monoclinic Ca2 Sb4 Sc1 Zr1 [No. 10] was studied in r2SCAN+rVV10, where its Ca 3d contribution to N(E_F) in states per eV per Ca atom equals 0.13, its Sc 3d contribution to N(E_F) in states per eV per Sc atom equals 0.18, its Zr 4d contribution to N(E_F) in states per eV per Zr atom equals 0.23, its Sb 5s contribution to N(E_F) in states per eV per Sb atom equals 0.004 and its Sb 5p contribution to N(E_F) in states per eV per Sb atom equals 0.35. rhombohedral Fe8 La3 Mn1 [No. 160] was studied in r2SCAN, where its La 5d contribution to N(E_F) in states per eV per La atom equals 0.40, its La 4f contribution to N(E_F) in states per eV per La atom equals 0.073, its Mn 3d contribution to N(E_F) in states per eV per Mn atom equals 0.24 and its Fe 3d contribution to N(E_F) in states per eV per Fe atom equals 0.63. Within r2SCAN, monoclinic Ir1 Pd1 Zn4 [No. 12] is found to have an Ir 5d contribution to N(E_F) in states per eV per Ir atom of 0.45, a Pd 4d contribution to N(E_F) in states per eV per Pd atom of 0.15 and a Zn 3d contribution to N(E_F) in states per eV per Zn atom of 0.009. Within r2SCAN, NiCo2IrSe8 [P2/m] is found to have a Ni 3d contribution to N(E_F) in states per eV per Ni atom of 0.26, a Co 3d contribution to N(E_F) in states per eV per Co atom of 0.42, an Ir 5d contribution to N(E_F) in states per eV per Ir atom of 0.18 and a Se 4p contribution to N(E_F) in states per eV per Se atom of 0.16. Within r2SCAN, rhombohedral C2 Hf2 Zr1 [No. 166] is found to have a Hf 5d contribution to N(E_F) in states per eV per Hf atom of 0.81, a Zr 4d contribution to N(E_F) in states per eV per Zr atom of 0.28 and a C 2p contribution to N(E_F) in states per eV per C atom of 0.11. monoclinic Al3 Au7 Ca2 [No. 10] was studied in r2SCAN, where its Ca 3d contribution to N(E_F) in states per eV per Ca atom equals 0.36, its Au 5d contribution to N(E_F) in states per eV per Au atom equals 0.093 and its Al 3p contribution to N(E_F) in states per eV per Al atom equals 0.53. Within r2SCAN, hexagonal Al3 Ba4 Ge5 [No. 187] is found to have a Ba 5d contribution to N(E_F) in states per eV per Ba atom of 0.60, an Al 3p contribution to N(E_F) in states per eV per Al atom of 0.31, a Ge 4s contribution to N(E_F) in states per eV per Ge atom of 0.051 and a Ge 4p contribution to N(E_F) in states per eV per Ge atom of 0.22. HoP [Fm-3m] was studied in r2SCAN, where its Ho 5d contribution to N(E_F) in states per eV per Ho atom equals 0.076 and its P 3p contribution to N(E_F) in states per eV per P atom equals 0.079. Within r2SCAN, AgTi4S8 [C2/m] is found to have an Ag 4d contribution to N(E_F) in states per eV per Ag atom of 0.082, a Ti 3d contribution to N(E_F) in states per eV per Ti atom of 1.08 and a S 3p contribution to N(E_F) in states per eV per S atom of 0.11. Within r2SCAN, Sc3Ni4As4 [Immm] is found to have a Sc 3d contribution to N(E_F) in states per eV per Sc atom of 0.35, a Ni 3d contribution to N(E_F) in states per eV per Ni atom of 0.48, an As 4s contribution to N(E_F) in states per eV per As atom of 0.019 and an As 4p contribution to N(E_F) in states per eV per As atom of 0.19. Ba2Pd4Bi3As [P-4m2] was studied in r2SCAN+rVV10, where its Ba 5d contribution to N(E_F) in states per eV per Ba atom equals 0.49, its Pd 4d contribution to N(E_F) in states per eV per Pd atom equals 0.36, its Bi 6s contribution to N(E_F) in states per eV per Bi atom equals 0.029, its Bi 6p contribution to N(E_F) in states per eV per Bi atom equals 0.68, its As 4s contribution to N(E_F) in states per eV per As atom equals 0.10 and its As 4p contribution to N(E_F) in states per eV per As atom equals 0.45. LiPdGa2 [Fm-3m] was studied in r2SCAN, where its Pd 4d contribution to N(E_F) in states per eV per Pd atom equals 0.12, its Ga 4s contribution to N(E_F) in states per eV per Ga atom equals 0.035 and its Ga 4p contribution to N(E_F) in states per eV per Ga atom equals 0.28. Within r2SCAN, monoclinic Mg8 Ni1 Rh2 [No. 12] is found to have a Ni 3d contribution to N(E_F) in states per eV per Ni atom of 0.51 and a Rh 4d contribution to N(E_F) in states per eV per Rh atom of 0.33. tetragonal ordered Hf₀.₅Zr₁.₅Rh [No. 99] was studied in r2SCAN, where its Hf 5d contribution to N(E_F) in states per eV per Hf atom equals 0.57, its Zr 4d contribution to N(E_F) in states per eV per Zr atom equals 0.60 and its Rh 4d contribution to N(E_F) in states per eV per Rh atom equals 0.57. Hf4Bi2SbAs [P-3m1] was studied in r2SCAN, where its Hf 5d contribution to N(E_F) in states per eV per Hf atom equals 0.51, its Bi 6s contribution to N(E_F) in states per eV per Bi atom equals 0.005, its Bi 6p contribution to N(E_F) in states per eV per Bi atom equals 0.045, its Sb 5s contribution to N(E_F) in states per eV per Sb atom equals 0.001, its Sb 5p contribution to N(E_F) in states per eV per Sb atom equals 0.030 and its As 4s contribution to N(E_F) in states per eV per As atom equals 0.002. tetragonal Ca2 Ga3 In1 Rh4 [No. 115] was studied in r2SCAN, where its Ca 3d contribution to N(E_F) in states per eV per Ca atom equals 0.17, its Rh 4d contribution to N(E_F) in states per eV per Rh atom equals 0.35, its In 5s contribution to N(E_F) in states per eV per In atom equals 0.072, its In 5p contribution to N(E_F) in states per eV per In atom equals 0.29, its Ga 4s contribution to N(E_F) in states per eV per Ga atom equals 0.052 and its Ga 4p contribution to N(E_F) in states per eV per Ga atom equals 0.32.